Relaxed structures from a DFT study of these cases:
- interstitial C in Al2Ti (Cmmm)
- interstitial C next to a vacancy of Ti in Al2Ti (Cmmm)
- the rearranged defect that began as C on Al's site in Al2Ti (Cmmm)
- interstitial C next to a vacancy of Al in Al2Ti (Cmmm)

They can include metastable forms and reference structures, such as a clean host or a free molecule. Learned potentials proposed many of the starting structures, and made any amorphous part.

A periodic cell (Al143CTi72), relaxed in r2SCAN:
216
Lattice="-11.747 0 11.9692 11.747 0 11.9692 -11.747 12.0779 0" pbc="T T T"
Al 0.109 0 1.968
Al -1.97 2.114 2.011
Al -3.922 3.965 2
Al -5.874 6.037 1.998
Al -7.823 8.107 2.002
Al -9.774 9.948 1.988
Al -1.953 0 3.953
Al 1.975 0 3.983
Ti -3.918 1.889 3.991
Ti 0.009 1.89 3.958
Ti -5.875 4.15 3.992
Ti -1.963 4.16 3.995
Al -7.83 6.033 3.992
Al -3.918 6.045 3.994
Ti -9.785 7.919 3.993
Ti -5.872 7.928 3.993
Ti -11.738 10.188 3.958
Ti -7.829 10.187 3.984
Al -3.915 0 5.983
Al -0.001 0 5.964
Al 3.92 0 5.98
Al -5.874 2.081 5.988
Al -1.955 2.08 5.972
Al 1.958 2.081 5.974
Al -7.829 3.953 5.987
Al -3.917 3.953 5.984
Al 0 3.952 5.978
Al -9.788 6.039 5.985
Al -5.875 6.039 5.985
Al -1.959 6.039 5.985
Al -11.747 8.126 5.978
Al -7.829 8.125 5.982
Al -3.917 8.125 5.986
Al -13.702 9.998 5.972
Al -9.789 9.997 5.974
Al -5.874 9.997 5.981
Al -5.883 0 8.001
Al -1.958 0 7.975
Al 1.958 0 7.971
Al 5.872 0 7.977
Ti -7.829 1.891 7.985
Ti -3.918 1.887 7.978
Ti -0.001 1.885 7.972
Ti 3.917 1.888 7.976
Ti -1.958 4.14 7.972
Ti 1.958 4.14 7.971
Ti -9.785 4.159 7.977
Ti -5.872 4.15 7.976
Al -7.83 6.045 7.978
Al -3.918 6.033 7.975
Al 0 6.028 7.975
Al -11.747 6.05 7.975
Ti -13.705 7.938 7.972
Ti -9.789 7.938 7.971
Ti -5.875 7.928 7.977
Ti -1.963 7.918 7.974
Ti -15.665 10.191 7.978
Ti -11.748 10.193 7.972
Ti -7.83 10.19 7.976
Ti -3.918 10.189 7.978
Al -7.916 0 10.028
Al -3.919 0 9.976
Al 0 0 9.971
Al 3.918 0 9.972
Al 7.84 0 9.969
Al -9.774 2.13 9.981
Al -5.882 2.077 9.977
Al -1.96 2.079 9.973
Al 1.958 2.079 9.971
Al 5.876 2.084 9.972
Al -3.918 3.947 9.971
Al 0 3.947 9.97
Al 3.916 3.949 9.972
Al -11.75 3.993 9.951
Al -7.823 3.971 9.967
Al -5.874 6.041 9.971
Al -1.961 6.023 9.968
Al 1.96 6.024 9.971
Al -13.708 6.055 9.968
Al -9.787 6.054 9.971
Al -15.665 8.131 9.971
Al -11.747 8.131 9.97
Al -7.831 8.128 9.972
Al -3.922 8.113 9.969
Al -0.003 8.085 9.951
Al -17.629 10.001 9.977
Al -13.707 9.999 9.973
Al -9.789 9.998 9.971
Al -5.871 9.994 9.972
Al -1.97 9.964 9.958
C -11.743 0 11.969
Al -5.905 0 11.969
Al -1.961 0 11.969
Al 1.96 0 11.969
Al 5.883 0 11.969
Al 9.733 0 11.969
Ti -7.82 1.925 11.969
Ti -3.927 1.884 11.969
Ti 0 1.886 11.969
Ti 3.919 1.887 11.969
Ti 7.839 1.904 11.969
Ti -11.78 2.004 11.969
Ti -1.96 4.141 11.969
Ti 1.958 4.14 11.969
Ti 5.876 4.15 11.969
Ti -13.718 4.181 11.969
Ti -9.779 4.162 11.969
Ti -5.878 4.153 11.969
Al -7.831 6.049 11.969
Al -3.92 6.027 11.969
Al 0.001 6.028 11.969
Al 3.916 6.029 11.969
Al -15.667 6.051 11.969
Al -11.746 6.05 11.969
Ti -17.625 7.925 11.969
Ti -13.707 7.937 11.969
Ti -9.789 7.937 11.969
Ti -5.871 7.928 11.969
Ti -1.971 7.897 11.969
Ti 1.968 7.916 11.969
Ti -0.033 10.074 11.969
Ti -19.568 10.153 11.969
Ti -15.674 10.194 11.969
Ti -11.747 10.191 11.969
Ti -7.828 10.191 11.969
Ti -3.908 10.174 11.969
Al -7.916 0 13.911
Al -3.919 0 13.962
Al 0 0 13.967
Al 3.918 0 13.966
Al 7.84 0 13.97
Al -9.774 2.13 13.958
Al -5.882 2.077 13.962
Al -1.96 2.079 13.965
Al 1.958 2.079 13.967
Al 5.876 2.084 13.966
Al -3.918 3.947 13.967
Al 0 3.947 13.968
Al 3.916 3.949 13.966
Al -11.75 3.993 13.987
Al -7.823 3.971 13.971
Al -5.874 6.041 13.967
Al -1.961 6.023 13.97
Al 1.96 6.024 13.968
Al -13.708 6.055 13.97
Al -9.787 6.054 13.968
Al -15.665 8.131 13.967
Al -11.747 8.131 13.968
Al -7.831 8.128 13.966
Al -3.922 8.113 13.969
Al -0.003 8.085 13.987
Al -17.629 10.001 13.962
Al -13.707 9.999 13.965
Al -9.789 9.998 13.967
Al -5.871 9.994 13.966
Al -1.97 9.964 13.98
Al -5.883 0 15.938
Al -1.958 0 15.963
Al 1.958 0 15.967
Al 5.872 0 15.962
Ti -7.829 1.891 15.953
Ti -3.918 1.887 15.96
Ti -0.001 1.885 15.966
Ti 3.917 1.888 15.962
Ti -1.958 4.14 15.966
Ti 1.958 4.14 15.968
Ti -9.785 4.159 15.962
Ti -5.872 4.15 15.962
Al -7.83 6.045 15.961
Al -3.918 6.033 15.964
Al 0 6.028 15.963
Al -11.747 6.05 15.963
Ti -13.705 7.938 15.966
Ti -9.789 7.938 15.968
Ti -5.875 7.928 15.961
Ti -1.963 7.918 15.964
Ti -15.665 10.191 15.96
Ti -11.748 10.193 15.966
Ti -7.83 10.19 15.962
Ti -3.918 10.189 15.961
Al -3.915 0 17.955
Al -0.001 0 17.974
Al 3.92 0 17.959
Al -5.874 2.081 17.951
Al -1.955 2.08 17.967
Al 1.958 2.081 17.965
Al -7.829 3.953 17.951
Al -3.917 3.953 17.955
Al 0 3.952 17.961
Al -9.788 6.039 17.954
Al -5.875 6.039 17.954
Al -1.959 6.039 17.954
Al -11.747 8.126 17.961
Al -7.829 8.125 17.956
Al -3.917 8.125 17.953
Al -13.702 9.998 17.967
Al -9.789 9.997 17.965
Al -5.874 9.997 17.957
Ti -3.918 1.889 19.947
Ti -5.875 4.15 19.947
Ti -1.963 4.16 19.943
Al -7.83 6.033 19.947
Al -3.918 6.045 19.944
Ti -9.785 7.919 19.946
Ti -5.872 7.928 19.945
Al -1.953 0 19.986
Al 1.975 0 19.956
Ti 0.009 1.89 19.98
Ti -11.738 10.188 19.98
Ti -7.829 10.187 19.954
Al -1.97 2.114 21.928
Al -3.922 3.965 21.938
Al -5.874 6.037 21.941
Al -7.823 8.107 21.936
Al 0.109 0 21.971
Al -9.774 9.948 21.95

A periodic cell (Al143CTi72), relaxed in r2SCAN:
216
Lattice="-11.747 0 11.9692 11.747 0 11.9692 -11.747 12.0779 0" pbc="T T T"
C 0 1.72 1.995
Al -1.968 2.08 1.995
Al -3.911 3.968 1.995
Al -5.878 6.042 1.995
Al -7.85 8.131 1.995
Al -9.829 10.019 1.995
Ti -3.894 1.884 3.986
Ti 0 1.921 3.993
Ti -5.87 4.151 3.988
Ti -1.973 4.172 4.008
Al -7.835 6.037 3.989
Al -3.922 6.051 3.992
Ti -9.797 7.923 3.998
Ti -5.884 7.934 3.987
Ti -11.747 10.133 3.999
Ti -7.839 10.179 3.988
Al -13.682 12.053 3.98
Al -9.812 12.053 3.98
Al -5.867 2.079 5.981
Al -1.969 2.092 5.994
Al 1.969 2.092 5.994
Al -7.828 3.952 5.983
Al -3.921 3.958 5.988
Al 0 3.965 5.986
Al -9.789 6.032 5.988
Al -5.876 6.04 5.984
Al -1.964 6.046 5.989
Al -11.747 8.107 5.998
Al -7.83 8.121 5.988
Al -3.919 8.126 5.984
Al -13.707 9.986 5.989
Al -9.787 9.986 5.989
Al -5.877 9.995 5.983
Al -15.649 12.075 5.98
Al -11.747 12.066 5.965
Al -7.845 12.075 5.98
Ti -7.827 1.886 7.974
Ti -3.92 1.886 7.985
Ti 0 1.88 7.971
Ti 3.92 1.886 7.985
Ti -9.786 4.147 7.98
Ti -5.874 4.147 7.979
Ti -1.961 4.147 7.979
Ti 1.961 4.147 7.979
Al -11.747 6.037 7.981
Al -7.828 6.038 7.979
Al -3.919 6.038 7.98
Al 0 6.037 7.978
Ti -13.71 7.927 7.98
Ti -9.784 7.927 7.98
Ti -5.874 7.928 7.979
Ti -1.963 7.927 7.979
Ti -15.664 10.19 7.982
Ti -11.747 10.185 7.973
Ti -7.83 10.19 7.982
Ti -3.917 10.19 7.977
Al -17.621 12.076 7.979
Al -13.706 12.076 7.978
Al -9.788 12.076 7.978
Al -5.874 12.076 7.979
Al -3.918 -0.001 9.977
Al 3.918 -0.001 9.977
Al -9.779 2.092 9.965
Al -5.88 2.079 9.978
Al -1.958 2.08 9.973
Al 1.958 2.08 9.973
Al 5.88 2.079 9.978
Al 0 3.949 9.972
Al -11.747 3.965 9.973
Al -7.826 3.958 9.971
Al -3.919 3.952 9.976
Al 3.919 3.952 9.976
Al -13.711 6.046 9.97
Al -9.783 6.046 9.97
Al -5.871 6.04 9.975
Al -1.958 6.032 9.971
Al 1.958 6.032 9.971
Al -15.666 8.126 9.975
Al -11.747 8.124 9.972
Al -7.828 8.126 9.975
Al -3.917 8.121 9.971
Al 0 8.107 9.961
Al -17.624 9.995 9.976
Al -13.705 9.994 9.975
Al -9.789 9.994 9.975
Al -5.87 9.995 9.976
Al -1.96 9.986 9.97
Al -19.592 12.075 9.979
Al -11.747 12.076 9.973
Al -3.902 12.075 9.979
Al -5.884 0 11.97
Al -1.96 0 11.97
Al 1.96 0 11.97
Al 5.884 0 11.97
Ti -11.747 1.921 11.966
Ti -7.854 1.884 11.973
Ti -3.922 1.889 11.97
Ti 0 1.885 11.97
Ti 3.922 1.889 11.97
Ti 7.854 1.884 11.973
Ti -1.958 4.144 11.969
Ti 1.958 4.144 11.969
Ti -13.72 4.172 11.951
Ti -9.774 4.172 11.951
Ti -5.877 4.151 11.971
Ti 5.877 4.151 11.971
Al -11.747 6.049 11.957
Al -3.913 6.037 11.97
Al 0 6.029 11.969
Al 3.913 6.037 11.97
Al -15.669 6.051 11.967
Al -7.825 6.051 11.967
Ti -17.631 7.934 11.972
Ti -13.706 7.932 11.97
Ti -9.788 7.932 11.97
Ti -5.863 7.934 11.972
Ti -1.95 7.923 11.961
Ti 1.95 7.923 11.961
Ti 0 10.133 11.96
Ti -19.586 10.179 11.971
Ti -15.666 10.189 11.97
Ti -11.747 10.19 11.971
Ti -7.828 10.189 11.97
Ti -3.908 10.179 11.971
Al -21.559 12.053 11.979
Al -1.935 12.053 11.979
Al -3.922 0.001 13.964
Al 0 -0.001 13.964
Al 3.922 0.001 13.964
Al -9.779 2.08 13.964
Al -5.89 2.083 13.964
Al -1.961 2.081 13.964
Al 1.961 2.081 13.964
Al 5.89 2.083 13.964
Al -11.747 3.946 13.964
Al 0 3.948 13.964
Al -7.836 3.968 13.964
Al -3.918 3.953 13.964
Al 3.918 3.953 13.964
Al -13.708 6.044 13.964
Al -9.786 6.044 13.964
Al -5.869 6.042 13.964
Al -1.952 6.033 13.964
Al 1.952 6.033 13.964
Al -15.665 8.127 13.964
Al -11.747 8.127 13.964
Al -7.829 8.127 13.964
Al -3.897 8.131 13.964
Al 0 8.134 13.964
Al -17.623 9.994 13.964
Al -13.706 9.997 13.964
Al -9.788 9.997 13.964
Al -5.871 9.994 13.964
Al -1.918 10.019 13.964
Al -19.596 12.071 13.964
Al -3.898 12.071 13.964
Al -5.884 0 15.958
Al -1.96 0 15.959
Al 1.96 0 15.959
Al 5.884 0 15.958
Ti -7.854 1.884 15.955
Ti -3.922 1.889 15.958
Ti 0 1.885 15.958
Ti 3.922 1.889 15.958
Ti -1.958 4.144 15.959
Ti 1.958 4.144 15.959
Ti -9.774 4.172 15.977
Ti -5.877 4.151 15.957
Al -11.747 6.049 15.971
Al -3.913 6.037 15.959
Al 0 6.029 15.96
Al -7.825 6.051 15.961
Ti -13.706 7.932 15.958
Ti -9.788 7.932 15.958
Ti -5.863 7.934 15.957
Ti -1.95 7.923 15.968
Ti -15.666 10.189 15.958
Ti -11.747 10.19 15.958
Ti -7.828 10.189 15.958
Ti -3.908 10.179 15.957
Al -3.918 -0.001 17.951
Al 3.918 -0.001 17.951
Al -5.88 2.079 17.95
Al -1.958 2.08 17.955
Al 1.958 2.08 17.955
Al 0 3.949 17.956
Al -7.826 3.958 17.958
Al -3.919 3.952 17.952
Al -9.783 6.046 17.958
Al -5.871 6.04 17.953
Al -1.958 6.032 17.957
Al -11.747 8.124 17.956
Al -7.828 8.126 17.953
Al -3.917 8.121 17.957
Al -13.705 9.994 17.953
Al -9.789 9.994 17.953
Al -5.87 9.995 17.952
Al -11.747 12.076 17.955
Ti -3.92 1.886 19.944
Ti -5.874 4.147 19.949
Ti -1.961 4.147 19.949
Al -7.828 6.038 19.949
Al -3.919 6.038 19.949
Ti -9.784 7.927 19.948
Ti -5.874 7.928 19.949
Ti -7.83 10.19 19.946
Ti 0 1.88 19.957
Ti -11.747 10.185 19.955
Al -13.706 12.076 19.95
Al -9.788 12.076 19.95
Al -1.969 2.092 21.935
Al -3.921 3.958 21.94
Al -5.876 6.04 21.944
Al -7.83 8.121 21.941
Al -9.787 9.986 21.94
Al -11.747 12.066 21.964

A periodic cell (Al143CTi72), relaxed in r2SCAN:
216
Lattice="-11.747 0 11.9692 11.747 0 11.9692 -11.747 12.0779 0" pbc="T T T"
Al -1.93 2.11 2.02
Al -3.907 3.956 2
Al -5.874 6.039 1.996
Al -7.84 8.122 2
Al -9.817 9.968 2.02
Al -1.905 0 3.907
Al 1.905 0 3.907
Ti -3.909 1.892 3.991
Ti 0 1.951 3.996
Ti -5.871 4.148 3.99
Ti -1.955 4.167 4.005
Al -7.83 6.033 3.991
Al -3.917 6.045 3.991
Ti -9.792 7.911 4.005
Ti -5.876 7.93 3.99
Ti -11.747 10.127 3.996
Ti -7.838 10.186 3.991
Al 0 0 5.94
Al -3.895 0 5.972
Al 3.895 0 5.972
Al -5.87 2.081 5.983
Al -1.958 2.085 5.976
Al 1.958 2.085 5.976
Al -7.827 3.954 5.985
Al -3.919 3.955 5.986
Al 0 3.968 5.995
Al -9.787 6.034 5.987
Al -5.874 6.039 5.984
Al -1.961 6.044 5.987
Al -11.747 8.109 5.995
Al -7.828 8.123 5.986
Al -3.92 8.124 5.985
Al -13.705 9.993 5.976
Al -9.789 9.993 5.976
Al -5.877 9.997 5.983
Al -5.874 0 7.982
Al -1.957 0 7.972
Al 1.957 0 7.972
Al 5.874 0 7.982
Ti -7.828 1.888 7.976
Ti -3.918 1.886 7.976
Ti 0 1.883 7.959
Ti 3.918 1.886 7.976
Ti -5.874 4.148 7.979
Ti -1.963 4.144 7.976
Ti 1.963 4.144 7.976
Ti -9.782 4.16 7.973
Al -11.747 6.048 7.977
Al -7.826 6.044 7.979
Al -3.921 6.034 7.979
Al 0 6.03 7.977
Ti -13.71 7.933 7.976
Ti -9.784 7.933 7.976
Ti -5.873 7.93 7.979
Ti -1.965 7.918 7.973
Ti -15.665 10.191 7.976
Ti -11.747 10.195 7.959
Ti -7.829 10.191 7.976
Ti -3.919 10.19 7.976
Al -11.747 3.994 9.947
Al 0 8.084 9.947
Al -7.876 0 9.984
Al -3.92 0 9.973
Al 0 0 9.967
Al 3.92 0 9.973
Al 7.876 0 9.984
Al -9.779 2.117 9.955
Al -5.884 2.079 9.978
Al -1.958 2.078 9.969
Al 1.958 2.078 9.969
Al 5.884 2.079 9.978
Al -3.921 3.946 9.974
Al 0 3.945 9.968
Al 3.921 3.946 9.974
Al -7.826 3.963 9.972
Al -5.874 6.039 9.976
Al -1.962 6.022 9.968
Al 1.962 6.022 9.968
Al -13.709 6.056 9.968
Al -9.785 6.056 9.968
Al -15.668 8.132 9.974
Al -11.747 8.133 9.968
Al -7.826 8.132 9.974
Al -3.921 8.114 9.972
Al -17.631 9.999 9.978
Al -13.705 10 9.969
Al -9.789 10 9.969
Al -5.863 9.999 9.978
Al -1.968 9.961 9.955
Al -5.896 0 11.968
Al -1.961 0 11.968
Al 1.961 0 11.968
Al 5.896 0 11.968
Ti -7.863 1.896 11.981
Ti -3.923 1.886 11.969
Ti 0 1.885 11.969
Ti 3.923 1.886 11.969
Ti 7.863 1.896 11.981
Ti -11.747 2.007 11.954
Ti -5.88 4.147 11.972
Ti -1.958 4.139 11.968
Ti 1.958 4.139 11.968
Ti 5.88 4.147 11.972
Ti -13.717 4.184 11.962
Ti -9.777 4.184 11.962
Al -3.919 6.027 11.97
Al 0 6.024 11.969
Al 3.919 6.027 11.97
Al -15.666 6.051 11.97
Al -11.747 6.054 11.969
Al -7.828 6.051 11.97
Ti -17.627 7.931 11.972
Ti -13.705 7.939 11.968
Ti -9.789 7.939 11.968
Ti -5.867 7.931 11.972
Ti -1.97 7.894 11.962
Ti 1.97 7.894 11.962
Ti 0 10.071 11.954
Ti -19.61 10.181 11.981
Ti -15.67 10.192 11.969
Ti -11.747 10.193 11.969
Ti -7.824 10.192 11.969
Ti -3.884 10.181 11.981
Al -9.798 0 12.09
Al 9.798 0 12.09
Al -7.832 0 13.983
Al -3.925 0 13.964
Al 0 0 13.965
Al 3.925 0 13.964
Al 7.832 0 13.983
Al -9.817 2.11 13.989
Al -5.882 2.084 13.966
Al -1.96 2.078 13.965
Al 1.96 2.078 13.965
Al 5.882 2.084 13.966
Al -3.919 3.948 13.965
Al 0 3.944 13.967
Al 3.919 3.948 13.965
Al -11.747 3.975 13.98
Al -7.84 3.956 13.969
Al -5.874 6.039 13.965
Al -1.958 6.023 13.968
Al 1.958 6.023 13.968
Al -13.705 6.055 13.968
Al -9.789 6.055 13.968
Al -15.666 8.13 13.965
Al -11.747 8.134 13.967
Al -7.828 8.13 13.965
Al -3.907 8.122 13.969
Al 0 8.103 13.98
Al -17.629 9.994 13.966
Al -13.707 10 13.965
Al -9.787 10 13.965
Al -5.865 9.994 13.966
Al -1.93 9.968 13.989
Al -5.877 0 15.964
Al -1.96 0 15.96
Al 1.96 0 15.96
Al 5.877 0 15.964
Ti -7.838 1.892 15.96
Ti -3.919 1.889 15.961
Ti 0 1.885 15.964
Ti 3.919 1.889 15.961
Ti -5.876 4.148 15.959
Ti -1.961 4.14 15.964
Ti 1.961 4.14 15.964
Ti -9.792 4.167 15.974
Al -7.83 6.045 15.96
Al -3.917 6.033 15.96
Al 0 6.022 15.961
Al -11.747 6.055 15.961
Ti -13.708 7.938 15.964
Ti -9.786 7.938 15.964
Ti -5.871 7.93 15.959
Ti -1.955 7.911 15.974
Ti -15.666 10.189 15.961
Ti -11.747 10.193 15.964
Ti -7.828 10.189 15.961
Ti -3.909 10.186 15.96
Al -3.918 0 17.954
Al 0 0 17.964
Al 3.918 0 17.954
Al -5.877 2.081 17.953
Al -1.96 2.083 17.959
Al 1.96 2.083 17.959
Al -7.828 3.955 17.955
Al -3.92 3.954 17.954
Al 0 3.954 17.957
Al -9.787 6.044 17.957
Al -5.874 6.039 17.953
Al -1.961 6.034 17.957
Al -11.747 8.124 17.957
Al -7.827 8.124 17.954
Al -3.919 8.123 17.955
Al -13.707 9.995 17.959
Al -9.787 9.995 17.959
Al -5.87 9.997 17.953
Ti -3.919 1.888 19.946
Ti -5.873 4.148 19.948
Ti -1.965 4.16 19.943
Al -7.826 6.034 19.948
Al -3.921 6.044 19.948
Ti -9.782 7.918 19.943
Ti -5.874 7.93 19.948
Ti -7.828 10.19 19.946
Al -1.964 0 19.956
Al 1.964 0 19.956
Ti 0 1.899 19.955
Ti -11.747 10.179 19.955
Al 0 0 21.904
Al -1.968 2.117 21.924
Al -3.921 3.963 21.941
Al -5.874 6.039 21.945
Al -7.826 8.114 21.941
Al -9.779 9.961 21.924
C 0 0 23.916

A periodic cell (Al143CTi72), relaxed in r2SCAN:
216
Lattice="-11.747 0 11.9692 11.747 0 11.9692 -11.747 12.0779 0" pbc="T T T"
Al -1.958 2.078 1.999
Al -3.918 3.958 1.997
Al -5.887 6.05 1.997
Al -7.861 8.166 2.003
Al -11.77 12.062 2.014
Al -9.789 12.019 3.941
Al -1.964 0.002 3.999
Ti -3.92 1.892 3.991
Ti 0.004 1.889 3.994
Ti -1.957 4.146 3.987
Ti -5.878 4.152 3.989
Al -3.917 6.039 3.987
Al -7.833 6.05 3.987
Ti -9.789 7.946 4.005
Ti -5.872 7.933 3.995
Ti -11.777 10.17 4.005
Ti -7.802 10.17 4.005
Al -3.916 0.004 5.984
Al 0.007 0 5.979
Al 3.909 0 5.979
Al -5.874 2.088 5.983
Al -1.956 2.084 5.982
Al 1.958 2.074 5.981
Al -7.833 3.96 5.981
Al -3.916 3.955 5.982
Al 0.002 3.952 5.984
Al -9.789 6.042 5.982
Al -5.876 6.039 5.985
Al -1.959 6.035 5.982
Al -11.751 8.123 5.99
Al -7.827 8.123 5.99
Al -3.917 8.121 5.984
Al -13.711 9.996 5.993
Al -9.789 10 5.963
Al -5.868 9.996 5.993
Al -5.865 0.008 7.972
Al -1.953 0.002 7.977
Al 1.958 0 7.977
Al 5.868 0.002 7.977
Ti -7.83 1.896 7.974
Ti -3.91 1.894 7.978
Ti 0.005 1.89 7.978
Ti 3.911 1.89 7.978
Ti -5.875 4.15 7.98
Ti -1.957 4.148 7.978
Ti 1.958 4.149 7.98
Ti -9.789 4.153 7.977
Al -11.746 6.039 7.981
Al -7.832 6.039 7.981
Al -3.919 6.035 7.979
Al -0.003 6.035 7.978
Ti -13.704 7.927 7.983
Ti -9.789 7.931 7.976
Ti -5.874 7.927 7.983
Ti -1.968 7.922 7.969
Ti -15.657 10.19 7.974
Ti -11.744 10.188 7.972
Ti -7.834 10.188 7.972
Ti -3.922 10.19 7.974
Al -7.806 0.021 9.958
Al -3.904 0.004 9.971
Al 0.002 -0.001 9.974
Al 3.913 -0.001 9.974
Al 7.82 0.004 9.971
Al -9.789 2.068 9.97
Al -5.868 2.091 9.974
Al -1.952 2.085 9.972
Al 1.958 2.085 9.976
Al 5.868 2.085 9.972
Al -11.744 3.948 9.977
Al -7.834 3.948 9.977
Al -3.915 3.958 9.975
Al 0.001 3.957 9.977
Al 3.914 3.957 9.977
Al -13.702 6.037 9.977
Al -9.789 6.035 9.977
Al -5.876 6.037 9.977
Al -1.961 6.035 9.974
Al 1.958 6.034 9.978
Al -15.658 8.12 9.974
Al -11.745 8.122 9.975
Al -7.833 8.122 9.975
Al -3.921 8.12 9.974
Al -0.03 8.101 9.951
Al -17.595 9.991 9.951
Al -13.703 9.994 9.975
Al -9.789 9.995 9.974
Al -5.876 9.994 9.975
Al -1.983 9.991 9.951
Ti -19.514 10.208 11.94
Ti -0.064 10.208 11.94
Al -5.835 0.033 11.968
Al -1.953 -0.001 11.97
Al 1.958 0.001 11.97
Al 5.869 -0.001 11.97
Al 9.75 0.033 11.968
Ti -11.743 1.862 11.974
Ti -7.836 1.862 11.974
Ti -3.9 1.9 11.97
Ti 0.001 1.891 11.97
Ti 3.914 1.891 11.97
Ti 7.816 1.9 11.97
Ti -13.704 4.149 11.972
Ti -9.789 4.131 11.971
Ti -5.874 4.149 11.972
Ti -1.957 4.149 11.972
Ti 5.873 4.149 11.972
Ti 1.958 4.162 11.974
Al -15.662 6.039 11.973
Al -11.744 6.034 11.971
Al -7.834 6.034 11.971
Al -3.916 6.039 11.973
Al -0.005 6.045 11.976
Al 3.921 6.045 11.976
Ti -17.62 7.924 11.969
Ti -13.703 7.928 11.97
Ti -9.789 7.928 11.971
Ti -5.876 7.928 11.97
Ti -1.958 7.924 11.969
Ti 1.958 7.962 11.967
Ti -15.671 10.192 11.972
Ti -11.745 10.187 11.972
Ti -7.833 10.187 11.972
Ti -3.907 10.192 11.972
Al -21.536 12.047 12.025
Al -3.907 0.005 13.968
Al 0.002 0 13.965
Al 3.914 0 13.965
Al 7.823 0.005 13.968
Al -9.789 2.068 13.975
Al -5.873 2.078 13.968
Al -1.953 2.086 13.967
Al 1.958 2.088 13.963
Al 5.868 2.086 13.967
Al -11.745 3.948 13.964
Al -7.833 3.948 13.964
Al -3.913 3.958 13.966
Al 0.002 3.961 13.964
Al 3.913 3.961 13.964
Al -13.702 6.038 13.965
Al -9.789 6.034 13.963
Al -5.877 6.038 13.965
Al -1.944 6.05 13.966
Al 1.958 6.064 13.964
Al -15.663 8.122 13.964
Al -11.746 8.122 13.966
Al -7.832 8.122 13.966
Al -3.916 8.122 13.964
Al 0.03 8.166 13.973
Al -17.62 9.997 13.973
Al -13.704 9.993 13.965
Al -9.789 9.993 13.967
Al -5.875 9.993 13.965
Al -1.958 9.997 13.973
Al -19.555 12.062 13.983
Al -5.868 0.002 15.968
Al -1.955 0 15.96
Al 1.958 0.001 15.961
Al 5.87 0 15.96
Ti -7.836 1.889 15.963
Ti -3.912 1.892 15.96
Ti 0.002 1.893 15.959
Ti 3.914 1.893 15.959
Ti -9.789 4.147 15.961
Ti -5.874 4.146 15.957
Ti -1.953 4.152 15.958
Ti 1.958 4.157 15.955
Al -11.747 6.037 15.959
Al -7.832 6.037 15.959
Al -3.914 6.039 15.956
Al 0.002 6.05 15.956
Ti -13.704 7.929 15.961
Ti -9.789 7.927 15.963
Ti -5.875 7.929 15.961
Ti -1.96 7.933 15.964
Ti -15.662 10.188 15.961
Ti -11.744 10.187 15.962
Ti -7.834 10.187 15.962
Ti -3.916 10.188 15.961
Al -3.915 0.004 17.953
Al 0 0.003 17.954
Al 3.915 0.003 17.954
Al -5.876 2.084 17.952
Al -1.957 2.088 17.952
Al 1.958 2.09 17.95
Al -7.833 3.952 17.954
Al -3.915 3.955 17.952
Al 0.002 3.96 17.95
Al -9.789 6.038 17.956
Al -5.872 6.035 17.951
Al -1.955 6.039 17.954
Al -11.746 8.122 17.958
Al -7.832 8.122 17.958
Al -3.914 8.121 17.954
Al -13.706 9.994 17.954
Al -9.789 9.994 17.966
Al -5.873 9.994 17.954
Al -1.966 0.008 19.942
Ti -3.921 1.894 19.947
Ti -0.002 1.896 19.943
Ti -5.874 4.148 19.948
Ti -1.956 4.15 19.95
Al -7.829 6.035 19.948
Al -3.913 6.035 19.948
Ti -5.863 7.922 19.939
Al 1.958 0.015 19.955
Ti -9.789 7.921 19.962
Ti -11.759 10.195 19.955
Ti -7.819 10.195 19.955
Al -0.025 0.021 21.927
Al -1.963 2.091 21.943
Al -3.917 3.958 21.945
Al -5.87 6.035 21.943
Al -7.801 8.101 21.92
Al -9.789 9.994 21.867
C -9.789 10.066 23.923
